Calculated properties

compound  symmetry  case  functional  remark  result
ruthenium monosilicide  Pm3̄m  in shear on (123) along [-1-11], other stresses relaxed  r²SCAN  past the first instability in r2SCAN  shortest Ru–Ru bond length at peak stress among bonds present in the unstrained crystal 2.8 angstrom; max. Ru-Ru interatomic distance at max. stress (zero-strain neighbor list) 3.22 angstrom; shortest Si–Si bond length at peak stress among bonds present in the unstrained crystal 2.8 angstrom; max. Si-Si interatomic distance at max. stress (zero-strain neighbor list) 3.22 angstrom; smallest ruthenium–silicon separation at maximum stress between atoms that were neighbours at zero strain 2.43 angstrom; longest Ru-Si distance at maximum stress among pairs that are neighbours in the undeformed lattice 2.73 angstrom
ScAl  Pm-3m  Si migration by the vacancy mechanism, starting from Si on Sc's site and a vacancy of Sc, whose lowest pair has Si moved to Al's site, rich limits set by the pure elements or spontaneous vacancies, ignoring other compounds  RPBE on r2SCAN geometries  the same calculation in r2SCAN missed its lab check; the whole cell distorts, so it may depend on the cell's size; may not be converged with the cell's size; diffusion in real samples may be far faster  diffusion activation energy at the equilibrium vacancy concentration under Sc-rich conditions 1.85 eV; diffusion activation energy at the equilibrium vacancy concentration under Al-rich conditions 0.98 eV
SiMe4 adsorbed on fluorinated bixbyite Y2O3(111), with 3.1 bridging F per nm²  -  coverage 0.52 per nm², intact  rev-vdW-DF2//r2SCAN+rVV10  not checked against measurements  adsorption energy (negative if bound) -0.57 eV
Nb  Im-3m  free-standing 0.7 nm thick (110) film, 3 atomic layers, with 6.4 H atoms/nm² adsorbed in an ordered layer on the top face, 300 K, current along [1-1-1]  RPBE on rescaled r2SCAN geometries  not checked against measurements  conductance per unit width in the ballistic limit (Fermi energy shifted by -0.2 eV) 10.2 G₀/nm; conductance per unit width in the ballistic limit (Fermi energy shifted by -0.1 eV) 10.4 G₀/nm; conductance per unit width in the ballistic limit (Fermi energy shifted by +0.1 eV) 10.3 G₀/nm; conductance per unit width in the ballistic limit (Fermi energy shifted by +0.2 eV) 10.7 G₀/nm
zincite (zinc oxide)  -  Cu_{Zn}-S_{O} pair, charge 0, spin 1/2, about Cs symmetry, nucleus: O with 1 Cu at 1.91 Å and 3 Zn at 1.96 to 1.98 Å, 1.91 Å from the atom with the most spin, mean of 2 alike  HSE  -  Fermi contact hyperfine coupling a_iso of ¹⁷O -22.2 MHz; ¹⁷O anisotropic hfi parameter (A∥ − a)/2 -12.2 MHz; ¹⁷O quadrupole coupling constant 0.72 MHz; EFG asymmetry parameter η 0.61; Voronoi spin population of the atom 0.066 electrons; Ns↑ − Ns↓ in the atom's PAW sphere 0.003 electrons
cubic indium oxide  -  N_{O}-Ti_{In} pair, charge +3, spin 1/2, on the In site with 6 O at a mean 2.19 Å, about C1 symmetry  HSE  -  total spin population on the In atoms 0.03 electrons; total spin population on the N atoms 0.65 electrons; total spin population on the O atoms 0.35 electrons; total spin population on the Ti atoms -0.02 electrons
gas-phase oxygen transfer Ir(hfac)(CO)2 + N2O → IrO(hfac)(CO)2 + N2  -  hfac: hexafluoroacetylacetonate  r2SCAN-D4//ωB97X-D3(BJ)  the same calculation in ωB97M-V missed its lab check on activation energies; a far lower saddle may exist  relative enthalpy ΔH of the singlet TS in step 1 of 2 at 298 K (separated reactants as zero) 165.2 kJ mol⁻¹
monoclinic gallium oxide  -  Li_{Ga}-V_{O} pair, charge +1, spin 1/2, on the Ga site with 4 O at a mean 1.84 Å and the O site with 3 Ga at a mean 1.91 Å, about C1 symmetry, nucleus: Ga with 4 O at 1.83 to 1.89 Å, 1.89 Å from the atom with the most spin  PBEsol on HSE06 geometries  the isotropic part lacks core polarization  A_iso(⁶⁹Ga) -65.8 MHz; ⁶⁹Ga anisotropic hyperfine parameter b (A∥ = a + 2b) 1.44 MHz
γ-TiAl(110), Al termination, with F in a subsurface interstitial site  -  indices of the four-atom cell, the most weakly bound atom of an adsorbed layer of 4.4 F atoms/nm² (3 per cell), with the others left on the surface, most stable site 2.15 to 5 Å deep  r2SCAN+rVV10 on rescaled rev-vdW-DF2 geometries  the same calculation in rev-vdW-DF2 missed its lab check on pure metals; the slab may have a lower magnetic state  relative energy vs. surface F 2.63 eV
α-cristobalite SiO2(101) with 4.9 single silanols per nm²  -  band of the Si-O stretch of OH bonded to Si (mixed with the motion of the slab's own bonds; bend of OH bonded to Si; the higher in wavenumber of 2 such; 6 modes per cell) at the reacting site after the step O-SiMe3* + BCl3 → O-BCl2* + SiMe3Cl (earlier: SiMe3(NMe2) binds at O-H and loses NMe2 as HNMe2), 1.6 nm² cell  r2SCAN+rVV10  such values missed their lab check in r2SCAN+rVV10; the product may have lower forms  harmonic vibrational frequency (intensity-weighted average) 969 1/cm; vibrational wavenumber in the harmonic approximation with hydrogen exchanged for deuterium 940 1/cm
zinc-blende gallium phosphide  -  Ir_{Ga}  r2SCAN with HSE06 band edges  spin-orbit coupling matters here, and is left out; less sure for a partly filled d or f shell  donor level (+/0) above Ev 0.63 eV; donor level (+/0) below Ec 1.63 eV; acceptor level (0/−) above Ev 1.35 eV; acceptor level (0/−) below Ec 0.90 eV; double acceptor level (−/2−) above Ev 1.77 eV; double acceptor level (−/2−) below Ec 0.48 eV
gaseous GaMe(NEt2)  -  name: (diethylamido)(methyl)gallium  binary-encounter-Bethe (BEB) theory on G0W0 levels//ωB97X-D3(BJ)  not checked against measurements  energy of the electron-impact ionisation cross-section maximum 72 eV
reaction AlI3* → AlI2* + I* on Al-terminated θ-CuAl2(001) precovered with 15.7 Al per nm²  -  1.46 nm² cell  RPBE//rev-vdW-DF2  an adsorbed state may be short-lived  Ea from the adsorbed reactant 0.07 eV
polar orthorhombic (Pca2_1) Hf₀.₅Zr₀.₅O₂, Al on 3.12% of cation sites, Sc on 3.12% of cation sites, compensating O vacancies on 1.56% of O sites  -  stress-free, one quasi-random Hf15Zr15AlScO63 cell, uniform polarization reversal with the polar and spacer layers swapping roles  HSE06 on r2SCAN+rVV10 geometries  another path to the same state is lower  computed VBM–CBM gap (at the transition state) 5.5 eV
a-InZnO (In:Zn = 1:3)  -  mean spectrum of 8 random O atoms, defect-free, quenched sample 5, 1 eV broadening, energy scale calibrated to ZnO's measured peak  LAK with a full core hole on r2SCAN geometries  not checked against measurements; a learned potential made the glass  maximum cross section σ_max of the sole O K-edge absorption peak 0.95 Mb
Al at the coherent interface of Ir(111) with Ru(0001)  -  one solute atom per 0.77 nm², matched at 1:1 surface cells, rotated by 0°, Ru strained by 0.5% and 0.5%  r²SCAN  this method missed its lab check; an idealized interface, with no sites tried inside the Ru; the conductor would break within itself first  Rice-Wang change in work of separation per solute atom, solute on the Ru fracture surface (negative if embrittling) 0.87 eV; solute-induced change in work of separation, with the solute on the Ru side after fracture 0.18 J m-2
As on Si's site near the interface of SiO2 on Si0.75Ge0.25(001) strained to Si  -  3.5 Å into the Si0.75Ge0.25 from interface 1  HSE  one site in one model; shallow levels aren't counted  defect charge q stable over the whole Si₀.₇₅Ge₀.₂₅ bandgap 1 e
amorphous In-Ga-Zn oxide (In:Ga:Zn = 2:1:2)  -  O atom (bonded to 1 Ga and 3 Zn; 3.14 Å from the defect) at an O vacancy holding one H (charge +1; as H on metal; the missing O was bonded to 1 Ga and 3 Zn; nearest metals Zn at 2.0 Å, Zn at 2.2 Å, Ga at 2.3 Å, Zn at 2.7 Å and Zn at 3.3 Å)  HSE06 on r2SCAN geometries  such values missed their lab check; a learned potential made the glass; the sign means little, as η is near 1  ¹⁷O quadrupole coupling C_Q (eQV_zz/h) -3.08 MHz
a Ga vacancy near the interface of Al2SiO5 on GaN(0001)  -  0.8 Å into the GaN from interface 1, the Ga face, (0001), of GaN against Al2SiO5, at a site bonded to 3 N + 1 O  HSE  one site in one model; a broken-symmetry spin state; this method missed its lab check  Fermi-contact term A_iso for N-14, atom of highest spin density, q = 0 33.5 MHz
a single W adatom on Cu(111) with Ti in a quarter of its top layer  -  -  transition-state theory on PBEsol with r2SCAN+rVV10's prefactor  not checked against measurements; the adatom is metastable, as it's lower once it enters or rearranges the surface; the added element's arrangement is assumed; only a scale, as the barrier is under 3 kT  k_hop per path along the easiest direction (T = 100 °C) 6.6e+10 s⁻¹; k_hop per path along the easiest direction (T = 250 °C) 1.4e+11 s⁻¹; k_hop per path along the easiest direction (T = 400 °C) 2.1e+11 s⁻¹
a-InZnO (In:Zn = 1:1)  -  O atom (bonded to 1 In and 2 Zn at 1.92 to 2.04 Å), defect-free, quenched sample 7  LAK on r2SCAN geometries  such values missed their lab check; a learned potential made the glass  ¹⁷O quadrupole coupling C_Q (eQV_zz/h) 5.97 MHz
bare Pd(111) surface  -  ordered monolayer of the carboxylic acid C19H38O2 (R-COOH → RCOO* + ½ H2, R = octadecyl)  r2SCAN+rVV10 on rev-vdW-DF2 geometries  this kind of calculation missed its lab check; r2SCAN+rVV10's magnetism here may be an artefact  grafting density giving the lowest per-molecule energy (of 3.81, 4.36 and 5.09) 4.36 molecules/nm²
a-GaZnO (Ga:Zn = 1:2)  -  O atom (bonded to 1 Ga and 3 Zn; 2.91 Å from the defect) at an O vacancy with one H 2.1 Å away (charge +1; as H on metal; the missing O was bonded to 3 Ga; the metals nearest to the vacant site are Ga at 1.9 Å, Ga at 2.2 Å, Ga at 2.4 Å, Zn at 2.6 Å and Zn at 2.7 Å)  HSE06 on r2SCAN geometries  such values missed their lab check; a learned potential made the glass  ¹⁷O quadrupole coupling C_Q (eQV_zz/h) -3.25 MHz
In-Ga-Zn oxide (amorphous, 4:2:3 metal atomic ratio)  -  In atom (with a share of the trapped electrons; neighbours O at 2.12, 2.15 and 2.26 Å; nearest metal Zn at 2.80 Å; 1.91 Å from the defect) at an O vacancy (charge 0; the missing O was bonded to 2 In and 2 Zn; nearest metals Zn at 1.8 Å, In at 1.9 Å, Zn at 2.1 Å, In at 2.4 Å and Ga at 3.4 Å)  LAK on r2SCAN geometries  such values missed their lab check, which had only other elements; a learned potential made the glass  ¹¹⁵In nuclear quadrupole coupling constant (C_Q) 318 MHz; EFG asymmetry parameter η 0.33